An I atom (bonded to Si; accepting an H bond from O; one of 3 alike) of intact adsorbed SiI4 on amorphous HfO2 with 6.7 OH per nm² (coverage 0.84 per nm²) was studied in HSE06 ΔSCF on r²SCAN+rVV10 geometries (remark: its lab check passed, but had no case like this; one small patch, and a learned potential made the glass; at best metastable, as a reacted form is lower), where its I 3d5/2 BE (vs. E<sub>vac</sub> of the adsorbate-free surface, one-point calibration to experiment) equals 623.31 eV.